Simulation summary

formula & case & theory & remark & lower limit of the log10 uptake rate ratio (bare Si/Al2O3) at 600 °C & upper bound on log10 of the ratio of the uptake rate on bare Si to that on Al2O3 at 600 °C \\
\hline
adsorbate-free Si(100) with dimers buckled in a p(2×2) pattern relative to a-Al2O3 (OH coverage 7.2 nm⁻²) & initial uptake of SiH4 with no inhibitor, precursor gas at 10 Pa & transition-state theory on optB88-vdW//r2SCAN+rVV10 (no better than guessing on published processes) & r2SCAN+rVV10 missed its lab check on sticking probabilities; first steps on ideal surfaces, not a film's selectivity; one patch of a glass that a learned potential made; the limits are for a further step that takes 1 s or no time; the slab has a lower form; this approach missed its lab check on selectivity; uptake on Al2O3 is rough & 1.6 & 2.7 \\